First-principles data

- Si–O bond cleavage in SiF3-OSi(OH)3 (a cluster model of SiO2) by OH⁻ in aqueous solution, explicit solvation by 6 further H2O, 1 mol dm⁻³ etchant, by an associative mechanism: ωB97M-V/C-PCM//B3LYP-D4 (remark: this method missed its lab check; in ωB97M-V/SMD it lies below a neighboring minimum, so is no barrier from that side) Gibbs free energy of the fourth transition state (2 H transfers) relative to the separated reactants at 25 °C -32.4 kJ mol⁻¹, Gibbs free energy of TS5 (H transfer) relative to the separated reactants at 25 °C -33.9 kJ mol⁻¹
- the aqueous cleavage of the Si-O bond of SiF3-OSi(OH)2F (a cluster model of SiO2) by HF with H3O⁺, 3 further explicit waters, etchant at 1 mol/L, its parts already together, associative path: r2SCAN-D4/SMD//B3LYP-D4 (remark: this method missed its lab check) ΔG(isolated reactants → Si–O cleavage TS4) at 25 °C 33.7 kJ mol⁻¹, Gibbs energy ΔG of the post-reactive complex relative to the reactants at infinite separation (25 °C) 26.9 kJ mol⁻¹
- Si-Si bond-breaking attack of HF2⁻(aq) on the Si(SiH3)(OH)2-SiH3 cluster model of silicon, explicit solvation by 4 further H2O, 1 mol dm⁻³ etchant, by an associative mechanism: PBE0-D3(BJ)/SMD//B3LYP-D4 (remark: this method missed its lab check; in ωB97M-V/SMD it lies below a neighboring minimum, so is no barrier from that side) Gibbs free energy of the fourth transition state (3 H transfers) relative to the separated reactants at 25 °C 26.4 kJ mol⁻¹
- the aqueous cleavage of the Ge-N bond of GeF3-NHGe(OH)3 (a cluster model of the oxidised surface of a nitride of Ge) by F⁻, 3 further explicit waters, etchant at 1 mol/L, associative path: r2SCAN-D4/SMD//B3LYP-D4 (remark: this method missed its lab check) ΔG(isolated reactants → Ge–N cleavage TS4) at 25 °C -60.2 kJ mol⁻¹, Gibbs energy ΔG of the post-reactive complex relative to the reactants at infinite separation (25 °C) -99.2 kJ mol⁻¹
- Si–O bond cleavage in Si(OSiH3)F2-OSiH3 (a cluster model of SiO2) by HF2⁻ in aqueous solution, explicit solvation by 2 further H2O, 1 mol dm⁻³ etchant, by an associative mechanism: LC-ωPBE-D3(BJ)/SMD//B3LYP-D4 (remark: this method missed its lab check) ΔG(isolated reactants → Si–O cleavage TS4) at 25 °C 15.9 kJ mol⁻¹, Gibbs energy ΔG of the post-reactive complex relative to the reactants at infinite separation (25 °C) -1.3 kJ mol⁻¹